First-principles data

[HISS] Zr3C2O (space group C2/m), (010) surface, 14.7 Å film (remark: doubtful: it includes the strain energy of another functional's geometry): E_surf = 2.50 J/m2
[GGA-PBEsol] La2CoPtO6 (space group P21/c), (010) surface, 5.8 Å film: E_surf = 0.89 J/m2